DFT results

1. uncovered Ta(110) surface, reaction Br* + H* → HBr (ligand's removal by adsorbed hydrogen; following HBr → Br* + H*), surface cell area 1.23 nm²: r2SCAN+rVV10 (remark: not checked against measurements) E<sub>rxn</sub> to fully separated products 4.16 eV
2. loss of one H atom from adsorbed COOH to the Hf/N-terminated HfN(100) surface, leaving CO<sub>2</sub>* and H*: rev-vdW-DF2 (remark: not checked against measurements) reaction energy for separately adsorbed reactants and products -0.57 eV
3. the reaction CH3CH2I* → CH3CHI* + H* on Ru(0001) precovered with 2.9 CH2CHCH2 per nm², 1.02 nm² cell: RPBE//rev-vdW-DF2 (remark: not checked against measurements; an adsorbed state may be short-lived) reaction energy for separately adsorbed reactants and products 0.93 eV
4. GaAs (001) (clean, c(4x4) beta reconstruction), reaction AsH2C(CH3)3(g) → AsHC(CH3)3* + H* (dissociative adsorption) at the two atoms of one dimer (bare As and bare As), the block's central dimer, A<sub>cell</sub> = 1.28 nm²: r2SCAN+rVV10 (remark: not checked against measurements; other bonds change too) reaction energy ΔE, separated reactants → product 0.40 eV
5. the reaction N2H4* → NH2NH* + H* on Mo(110) precovered with 2.7 N(CH3)2 per nm², 1.12 nm² cell: r2SCAN+rVV10//rev-vdW-DF2 (remark: not checked against measurements) reaction energy for separately adsorbed reactants and products -1.58 eV
6. HCOOH* decomposition to COOH* + H* over Ir(211) in the presence of coadsorbed ethylcyclopentadienyl (EtCp) at 1.6 nm⁻², 1.82 nm² surface supercell: rev-vdW-DF2 (remark: not checked against measurements) reaction energy for separately adsorbed reactants and products -1.03 eV
7. surface step Al(acac)(CH<sub>3</sub>)<sub>2</sub>* → Al(CH<sub>3</sub>)<sub>2</sub>* + acac* on the cobalt (0001) surface, acac: acetylacetonate: optB88-vdW//rev-vdW-DF2 (remark: this method puts whole depositions too far uphill) reaction energy for separately adsorbed reactants and products 0.84 eV
8. Al(N(CH<sub>3</sub>)<sub>2</sub>)3(a) + ZrI<sub>4</sub>(a) → Al(N(CH<sub>3</sub>)<sub>2</sub>)3I(a) + ZrI<sub>3</sub>(a) on Al-terminated D023-ZrAl<sub>3</sub> (110): RPBE//rev-vdW-DF2 (remark: this method puts whole depositions too far uphill) reaction energy for separately adsorbed reactants and products 0.44 eV
9. NH<sub>2</sub>/NH-terminated a-Si<sub>3</sub>N<sub>4</sub> (4.3 NH<sub>2</sub> nm⁻², 4.3 NH nm⁻²), etch step (*N)SiF3 + HF(g) → *NH + SiF4(g) (HF breaking the last Si-N back bond, with a neighbouring group of the surface as the proton's relay; once the site has reacted with 2 HF), reacting Si initially has nearest neighbors F at 1.58, 1.58 and 1.58 Å and N at 1.67 Å and loses its bond to the one at 1.67 Å, 1.16 nm² cell: RPBE//r2SCAN+rVV10 (remark: not checked against measurements; its edge-sharing tetrahedra may be unusually reactive; one patch of a glass that a learned potential made; one site of one small amorphous model; the surface is metastable, as it has a lower form) reaction energy from separated reactants to separated products -0.40 eV
10. Ta(CH<sub>3</sub>)<sub>3</sub>(NH<sub>2</sub>)Cl<sub>2</sub>* + H* → Ta(CH<sub>3</sub>)<sub>2</sub>(NH<sub>2</sub>)Cl<sub>2</sub>* + CH<sub>4</sub>* on the N-terminated ε-TaN(10-11) surface: rev-vdW-DF2 (remark: this method puts whole depositions too far uphill; a bond is so stretched that an adsorbate may be little more than its pieces; a pose with a barely broken bond is lower) reaction energy for separately adsorbed reactants and products -1.37 eV
11. RhCl(CO)<sub>2</sub>(a) → RhCl(CO)(a) + CO(a) on the rhodium (100) surface: r2SCAN+rVV10//rev-vdW-DF2 (remark: this method puts whole depositions too far uphill) reaction energy for separately adsorbed reactants and products -0.36 eV
12. reaction Ni(tmeda)(C2H4)Cl* → Ni(tmeda)Cl* + C2H4* on Al-terminated Ni2Al3(10-11), tmeda: tetramethylethylenediamine: RPBE//rev-vdW-DF2 (remark: this method puts whole depositions too far uphill) reaction energy for separately adsorbed reactants and products -1.90 eV